DFT results

Q: What does r2SCAN give for FeIr9Rh2 [P4/mmm]?
A: The density of states at the Fermi energy is 0.88 per eV per atom.

Q: What does r2SCAN give for Ga3MnPt4Sr2 [P-4m2]?
A: The density of states at the Fermi energy is 0.46 per eV per atom.

Q: What does r2SCAN give for Sc5ZrAl6 [Immm]?
A: The density of states at the Fermi energy is 0.46 per eV per atom.

Task: estimate the r2SCAN result for BiGa4Mg5 [P4/mmm].
Answer: density of states at the Fermi energy 0.37 per eV per atom

Q: What does r2SCAN give for MgN6Sc2Ta3 [C2/m]?
A: The density of states at the Fermi energy is 0.26 per eV per atom.

Task: estimate the r2SCAN result for CSnV2 [R-3m].
Answer: density of states at the Fermi energy 0.61 per eV per atom

Task: estimate the r2SCAN result for IrRu5Ti6 [Immm].
Answer: density of states at the Fermi energy 0.24 per eV per atom

Q: What does r2SCAN give for AgCu5Pd6 [Cmmm]?
A: The density of states at the Fermi energy is 0.44 per eV per atom.

Q: What does r2SCAN give for Ba3Ca5Sr [P63/mcm]?
A: The density of states at the Fermi energy is 0.80 per eV per atom.

Q: What does r2SCAN give for CuFe2Ge2 [Pmma]?
A: The density of states at the Fermi energy is 0.28 per eV per atom.

Q: What does r2SCAN give for Ba3IrO7 [P4/mbm]?
A: The density of states at the Fermi energy is 0.38 per eV per atom.

Q: What does r2SCAN give for HfCu2Zn [P63/mmc]?
A: The density of states at the Fermi energy is 0.46 per eV per atom.

Q: What does r2SCAN give for Cu4Ga2Hf3 [C2/m]?
A: The density of states at the Fermi energy is 0.52 per eV per atom.

Task: estimate the r2SCAN result for Al3AuBa [I4mm].
Answer: density of states at the Fermi energy 0.44 per eV per atom

Q: What does r2SCAN give for AgGa3La [I4mm]?
A: The density of states at the Fermi energy is 0.31 per eV per atom.

Task: estimate the r2SCAN result for Au2CaMg4 [P42/mnm].
Answer: density of states at the Fermi energy 0.38 per eV per atom